1. BaCaTi2O6 [P4mm, No. 99]: GGA-PBE lattice constant a 3.890 Å, lattice constant c 8.633 Å
2. LiLu4AlSe8 [F-43m, No. 216]: GGA-PBEsol lattice constant a 11.21 Å